Calculated properties

Calculations on the gas-phase protolysis Ga(CH3)3 + CH3CH2OH → Ga(CH3CH2O)(CH3)2 + CH4 with ωB97M-V//ωB97X-D3(BJ) yield a heat of reaction ΔH at 298 K of -89.1 kJ/mol, a molar Gibbs energy change on reaction at 100 °C and a pressure of 1 bar of -80.6 kJ/mol, a molar Gibbs energy change on reaction at 200 °C and a pressure of 1 bar of -78.0 kJ/mol, a molar Gibbs energy change on reaction at 300 °C and a pressure of 1 bar of -75.2 kJ/mol and a molar Gibbs energy change on reaction at 400 °C and a pressure of 1 bar of -72.3 kJ/mol.

Calculations on the gas-phase abstraction Ru(acac)3 + OH → Ru(CH3C(O)CHC(CH2)O)(acac)2 + H2O (acac: acetylacetonate) with PW6B95-D3(BJ)//ωB97X-D3(BJ) (remark: the same calculation in ωB97M-V missed its lab check on transition metals' reaction enthalpies) yield a heat of reaction ΔH at 298 K of -107.3 kJ/mol.

Calculations on the gas-phase abstraction reaction of ReF6 with CH3 to give ReF5 and CH3F with ωB97M-V//ωB97X-D3(BJ) (remark: this method missed its lab check on transition metals' reaction enthalpies; strong spin-orbit coupling is left out) yield a heat of reaction ΔH at 298 K of -102.4 kJ/mol, a molar Gibbs energy change on reaction at 100 °C and a pressure of 1 bar of -108.7 kJ/mol, a molar Gibbs energy change on reaction at 200 °C and a pressure of 1 bar of -110.0 kJ/mol, a molar Gibbs energy change on reaction at 300 °C and a pressure of 1 bar of -111.0 kJ/mol and a molar Gibbs energy change on reaction at 400 °C and a pressure of 1 bar of -111.7 kJ/mol.

With PBE0-D3(BJ)//ωB97X-D3(BJ), we obtain for the gas-phase addition Mo((CH3)3CN)2Cl2 + BCl3 → Mo(BCl2NC(CH3)3)((CH3)3CN)Cl3 (remark: not checked against measurements) a heat of reaction ΔH at 298 K of -65.4 kJ/mol.

Calculations on the gas-phase silylation Hf(N(CH3)2)3Cp + Si2H6 → Hf(N(CH3)2)2(SiH3)Cp + SiH3N(CH3)2 with r2SCAN-D4//ωB97X-D3(BJ) (remark: not checked against measurements) yield a heat of reaction ΔH at 298 K of 30.7 kJ/mol.

Calculations on the gas-phase oxidative addition MoBr4 + HI → MoHBr4I with CCSD(T)//ωB97X-D3(BJ) (remark: the same calculation in ωB97M-V missed its lab check on transition metals' reaction enthalpies; a species has a lower, rearranged form) yield a heat of reaction ΔH at 298 K of 93.4 kJ/mol.

Calculations on the gas-phase protolysis Mo(CH2CHCH2)Cp(CO)2 + (CH3)2NNH2 → Mo(CH3N(CH3)NH)Cp(CO)2 + CH3CHCH2 with PBE0-D3(BJ)//ωB97X-D3(BJ) (remark: the same calculation in ωB97M-V missed its lab check on transition metals' reaction enthalpies) yield a heat of reaction ΔH at 298 K of 8.1 kJ/mol.

With r2SCAN-D4//ωB97X-D3(BJ), we obtain for gas-phase HF oxidative addition at the rhodium center of [Rh(acac)(CO)] affording [RhH(acac)F(CO)] (acac: acetylacetonate) (remark: the same calculation in ωB97M-V missed its lab check on transition metals' reaction enthalpies; a species has a lower, rearranged form) a heat of reaction ΔH at 298 K of -77.8 kJ/mol.

With ωB97M-V//ωB97X-D3(BJ), we obtain for the gas-phase ligand exchange Co(tmeda)Cl2 + SiH3N(CH3)2 → Co(N(CH3)2)(tmeda)Cl + SiH3Cl (tmeda: tetramethylethylenediamine) (remark: not checked against measurements) a heat of reaction ΔH at 298 K of 94.0 kJ/mol, a molar Gibbs energy change on reaction at 100 °C and a pressure of 1 bar of 99.6 kJ/mol, a molar Gibbs energy change on reaction at 200 °C and a pressure of 1 bar of 101.4 kJ/mol, a molar Gibbs energy change on reaction at 300 °C and a pressure of 1 bar of 103.3 kJ/mol and a molar Gibbs energy change on reaction at 400 °C and a pressure of 1 bar of 105.1 kJ/mol.

Calculations on the vapor-phase conversion of Ni(CO)3 into NiH(SiCl3)(CO)3 via SiHCl3 oxidative addition with r2SCAN-D4//ωB97X-D3(BJ) (remark: the same calculation in ωB97M-V missed its lab check on transition metals' reaction enthalpies; the bond is only partly broken in the product) yield a heat of reaction ΔH at 298 K of -39.0 kJ/mol.

With PW6B95-D3(BJ)//ωB97X-D3(BJ), we obtain for the gas-phase conversion of SiH2I2 to SiHBrI2 via protonolysis by HBr with release of H2 a heat of reaction ΔH at 298 K of -75.4 kJ/mol.

Calculations on the gas-phase oxidative addition Rh(acac)(cod) + CH4 → RhH(acac)(CH3)(cod) (acac: acetylacetonate, cod: 1,5-cyclooctadiene) with PW6B95-D3(BJ)//ωB97X-D3(BJ) (remark: the same calculation in ωB97M-V missed its lab check on transition metals' reaction enthalpies; a species has a lower, rearranged form) yield a heat of reaction ΔH at 298 K of 121.7 kJ/mol.

Calculations on the gas-phase oxidative addition Ru(chd)(CO)2 + HBr → RuH(chd)Br(CO)2 (chd: 1,3-cyclohexadiene) with r2SCAN-D4//ωB97X-D3(BJ) (remark: the same calculation in ωB97M-V missed its lab check on transition metals' reaction enthalpies; the path may end in a higher isomer of the product) yield a heat of reaction ΔH at 298 K of -122.5 kJ/mol.

Calculations on the gas-phase conversion of SiCl(CH3)3 to CH3Si(CH3)2PH2 via protonolysis by PH3 with release of HCl with PW6B95-D3(BJ)//ωB97X-D3(BJ) yield a heat of reaction ΔH at 298 K of 92.2 kJ/mol.

With ωB97M-V//ωB97X-D3(BJ), we obtain for gas-phase Sc(N(CH3)2)3 + NH2 -> Sc(CH3NCH2)(N(CH3)2)2 + NH3 (remark: this method missed its lab check on transition metals' reaction enthalpies) a heat of reaction ΔH at 298 K of -107.6 kJ/mol, a molar Gibbs energy change on reaction at 100 °C and a pressure of 1 bar of -112.0 kJ/mol, a molar Gibbs energy change on reaction at 200 °C and a pressure of 1 bar of -113.2 kJ/mol, a molar Gibbs energy change on reaction at 300 °C and a pressure of 1 bar of -114.4 kJ/mol and a molar Gibbs energy change on reaction at 400 °C and a pressure of 1 bar of -115.6 kJ/mol.

Calculations on the vapor-phase conversion of RhH(CO)3 into RhHCl2(CO)3 via Cl2 oxidative addition with ωB97M-V//ωB97X-D3(BJ) (remark: this method missed its lab check on transition metals' reaction enthalpies; the path may end in a higher isomer of the product) yield a heat of reaction ΔH at 298 K of -216.6 kJ/mol, a molar Gibbs energy change on reaction at 100 °C and a pressure of 1 bar of -158.9 kJ/mol, a molar Gibbs energy change on reaction at 200 °C and a pressure of 1 bar of -142.8 kJ/mol, a molar Gibbs energy change on reaction at 300 °C and a pressure of 1 bar of -126.8 kJ/mol and a molar Gibbs energy change on reaction at 400 °C and a pressure of 1 bar of -110.8 kJ/mol.

With ωB97M-V//ωB97X-D3(BJ), we obtain for the vapor-phase conversion of Pt(CH3)2(CO) into Pt(C2H5)(CH3)2I(CO) via CH3CH2I oxidative addition (remark: this method missed its lab check on transition metals' reaction enthalpies; the path may end in a higher isomer of the product) a heat of reaction ΔH at 298 K of -77.7 kJ/mol, a molar Gibbs energy change on reaction at 100 °C and a pressure of 1 bar of -9.7 kJ/mol, a molar Gibbs energy change on reaction at 200 °C and a pressure of 1 bar of 8.8 kJ/mol, a molar Gibbs energy change on reaction at 300 °C and a pressure of 1 bar of 27.3 kJ/mol and a molar Gibbs energy change on reaction at 400 °C and a pressure of 1 bar of 45.5 kJ/mol.

With PBE0-D3(BJ)//ωB97X-D3(BJ), we obtain for the gas-phase conversion of Sn(CH3O)3Cl to Sn(CH3O)4 via protonolysis by CH3OH with release of HCl a heat of reaction ΔH at 298 K of 70.1 kJ/mol.

Calculations on the gas-phase reaction MoCp2 + Si(OH)(CH3)(OSiH3)2 → MoH(OSi(CH3)(OSiH3)2)Cp2 (second reactant: a molecular model of a silanol beside a methyl; surface modeled: a low-k organosilicate) with PBE0-D3(BJ)//ωB97X-D3(BJ) (remark: not checked against measurements) yield a heat of reaction ΔH at 298 K of -115.4 kJ/mol.

Calculations on the vapor-phase conversion of MoI4 into Mo(NH2)2I4 via N2H4 oxidative addition with ωB97M-V//ωB97X-D3(BJ) (remark: this method missed its lab check on transition metals' reaction enthalpies) yield a heat of reaction ΔH at 298 K of -25.2 kJ/mol, a molar Gibbs energy change on reaction at 100 °C and a pressure of 1 bar of 36.4 kJ/mol, a molar Gibbs energy change on reaction at 200 °C and a pressure of 1 bar of 52.2 kJ/mol, a molar Gibbs energy change on reaction at 300 °C and a pressure of 1 bar of 67.5 kJ/mol and a molar Gibbs energy change on reaction at 400 °C and a pressure of 1 bar of 82.4 kJ/mol.

Calculations on gas-phase ligand exchange between WH3Br2 and BH3 to form WH4Br and BH2Br with ωB97M-V//ωB97X-D3(BJ) (remark: not checked against measurements; strong spin-orbit coupling is left out) yield a heat of reaction ΔH at 298 K of 66.4 kJ/mol, a molar Gibbs energy change on reaction at 100 °C and a pressure of 1 bar of 58.8 kJ/mol, a molar Gibbs energy change on reaction at 200 °C and a pressure of 1 bar of 56.5 kJ/mol, a molar Gibbs energy change on reaction at 300 °C and a pressure of 1 bar of 54.1 kJ/mol and a molar Gibbs energy change on reaction at 400 °C and a pressure of 1 bar of 51.6 kJ/mol.

Calculations on the gas-phase abstraction pathway from Al(C2H5)3 + Br to Al(CH3CH)(C2H5)2 + HBr with PW6B95-D3(BJ)//ωB97X-D3(BJ) yield a heat of reaction ΔH at 298 K of 19.8 kJ/mol.

With ωB97M-V//ωB97X-D3(BJ), we obtain for the gas-phase protolysis NbCp(CO)4 + HCOOH → Nb(HCOO)(CO)4 + CpH (remark: this method missed its lab check on transition metals' reaction enthalpies) a heat of reaction ΔH at 298 K of 93.5 kJ/mol, a molar Gibbs energy change on reaction at 100 °C and a pressure of 1 bar of 91.6 kJ/mol, a molar Gibbs energy change on reaction at 200 °C and a pressure of 1 bar of 91.0 kJ/mol, a molar Gibbs energy change on reaction at 300 °C and a pressure of 1 bar of 90.4 kJ/mol and a molar Gibbs energy change on reaction at 400 °C and a pressure of 1 bar of 89.7 kJ/mol.